First-principles data

Q: What does r2SCAN+rVV10 give for defective SrZrO3 in the perovskite structure with 1 O vacancy and 1 Zr-site Zn per 8 f.u. (lowest-energy config. found, stress σ = 0, s.g. P1) (remark: not checked against measurements)?
A: The O character of the VBM is 0.75, the Zn character of the VBM is 0.21, the fractional contribution of oxygen to the conduction band edge is 0.37, the fractional contribution of strontium to the conduction band edge is 0.26, the fractional contribution of zirconium to the conduction band edge is 0.21 and the fractional contribution of zinc to the conduction band edge is 0.17.

Q: What does r2SCAN+rVV10 give for Ruddlesden-Popper-type Sr5Ti4O13 with 1 La and 1 Sc substituting for Sr and Ti, respectively, per 2 formula units (lowest-energy config. found, stress σ = 0, s.g. P1) (remark: not checked against measurements)?
A: The O character of the VBM is 0.95 and the fractional contribution of titanium to the conduction band edge is 0.95.

Q: What does r2SCAN+rVV10 give for a rutile TiO2 supercell (16 formula units) containing 1 interstitial H plus 1 Dy substituting for Ti (lowest-energy config. found, stress σ = 0, s.g. P1) (remark: not checked against measurements; the rutile cell can't hold a distortion that may lower it; 4f levels left out)?
A: The O character of the VBM is 0.97, the fractional contribution of titanium to the conduction band edge is 0.95 and the fractional contribution of oxygen to the conduction band edge is 0.05.